Simulation summary

Formula  Symmetry  System  Functional  AMSET input static dielectric constant ε0  Effective polar optical phonon energy [meV]
In2Ge2O7  Fd-3m  -  phonons at Γ and the response to a field (r2SCAN)  19.8  59
cubic Na3SbSe4  I-43m  -  phonons at Γ and the response to a field (r2SCAN+rVV10)  13.0  18
CuAu-I ordered InGaAs2  P-4m2, No. 115  -  phonons at Γ and the response to a field (r2SCAN+rVV10)  15.1  30
α-KNO3  Pnma  -  phonons at Γ and the response to a field (r2SCAN)  4.2  28
Sc3InS6  R3  -  phonons at Γ and the response to a field (r2SCAN)  20.8  43
rock-salt BaTe  -  -  phonons at Γ and the response to a field (r2SCAN+rVV10)  11.1  17
Ga2GeTe  I-42d  -  phonons at Γ and the response to a field (r2SCAN)  16.5  22
MgCdSn2As4  I-4  -  phonons at Γ and the response to a field (r2SCAN+rVV10)  13.9  27
TlLaSe2  R-3m, No. 166  -  phonons at Γ and the response to a field (r2SCAN+rVV10)  19.6  19
AuGaTeSe  Cc  -  phonons at Γ and the response to a field (r2SCAN+rVV10)  11.6  22
ReTeSe  F-43m  -  phonons at Γ and the response to a field (r2SCAN+rVV10)  17.2  23
AgMg2GaSe4  I-42m, No. 121  -  phonons at Γ and the response to a field (r2SCAN+rVV10)  7.9  34
Zn2SnGeAs4  I-4, No. 82  -  phonons at Γ and the response to a field (r2SCAN)  15.7  30
Lu3CuGeSe7  P63  -  phonons at Γ and the response to a field (r2SCAN+rVV10)  16.4  21
GeSeS  P2_1/c, No. 14  -  phonons at Γ and the response to a field (r2SCAN+rVV10)  7.4  32
Mg2SnGeP4  I-4, No. 82  -  phonons at Γ and the response to a field (r2SCAN)  10.7  45
CuGaGeTe4  I-4, No. 82  -  phonons at Γ and the response to a field (r2SCAN)  14.9  20
Cu2CdGeSe3S  Cm, No. 8  -  phonons at Γ and the response to a field (r2SCAN)  13.6  24
AgZn2GaSe2S2  Cm  -  phonons at Γ and the response to a field (r2SCAN+rVV10)  9.8  29
Ca3Cu2(AsO4)4  P1  -  phonons at Γ and the response to a field (r2SCAN+U)  7.4  44
NaAgGa2O4  I-4, No. 82  -  phonons at Γ and the response to a field (r2SCAN)  8.3  53
spinel Mg2GeO4  -  -  phonons at Γ and the response to a field (r2SCAN+rVV10)  7.9  83
CdAlSbS  R3m, No. 160  -  phonons at Γ and the response to a field (r2SCAN+rVV10)  10.6  30
CuCd2GaTe4  I-4  temperature: 300, bands: hse06, carriers: holes, doping: 19  phonons at Γ and the response to a field (r2SCAN+rVV10)  12.0  20
RbK2Au3P2  R-3m, No. 166  -  phonons at Γ and the response to a field (r2SCAN+rVV10)  12.0  15
Cu2InGaTe4  I-4, No. 82  -  phonons at Γ and the response to a field (r2SCAN)  13.9  21
Ca2W3O8  Cm, No. 8  -  phonons at Γ and the response to a field (r2SCAN+U)  13.2  65
Bi2OF4  C2/c, No. 15  -  phonons at Γ and the response to a field (r2SCAN)  28.8  48
CuGaSnSe4  I-4, No. 82  -  phonons at Γ and the response to a field (r2SCAN)  11.6  25
ZnBeGe2N4  Pc, No. 7  temperature: 900, bands: hse06, carriers: electrons, doping: 19  phonons at Γ and the response to a field (r2SCAN)  9.7  94
Cu2Al2Te3Se  C2, No. 5  -  phonons at Γ and the response to a field (r2SCAN+rVV10)  9.9  37
BaHgO2  R-3m, No. 166  temperature: 300, bands: hse06, carriers: electrons, doping: 19  phonons at Γ and the response to a field (r2SCAN+rVV10)  7.7  32